With rev-vdW-DF2, we obtain for Ta_Ir in Ir(111) (site depth 2.2 Å) (remark: this method missed its lab check on pure metals) a substitution energy (Ta taken from solid Ta, Ir returned to solid Ir) of -2.85 eV and a segregation energy (from the like site 4.4 Å deep, negative if this site is favored) of -0.61 eV.
Calculations on the reaction CH3CH* + O* → CH3C* + OH* on Mo(321) with harmonic transition-state theory on r²SCAN+rVV10//rev-vdW-DF2 (remark: the same calculation in rev-vdW-DF2 missed its lab check on barriers) yield a log10 of the forward rate constant in s⁻¹ (200 °C, per site at unit coverages) of 2.3, a log10 of the forward rate constant in s⁻¹ (300 °C, per site at unit coverages) of 4.1, a log10 of the forward rate constant in s⁻¹ (400 °C, per site at unit coverages) of 5.4 and a log10 of the backward rate constant in s⁻¹ (300 °C, per site at unit coverages) of 4.1.
Calculations on Lu-substituted GaN in the layered hexagonal phase, kept flat, with Lu at 16.7% cation-site occupancy (stress-free, one quasi-random Ga40Lu8N48 cell) with HSE06 on r²SCAN+rVV10 geometries (remark: this method missed its lab check) yield a computed band gap (counting any defect levels) of 2.4 eV.
Calculations on the gas-phase dissociative electron attachment e⁻ + HfCl2(NMe2)2 → HfCl2(NMe2) + NMe2⁻ with r²SCAN-D4//ωB97X-D3(BJ) (remark: not checked against measurements) yield a thermochemical threshold energy at 0 K of 3.53 eV.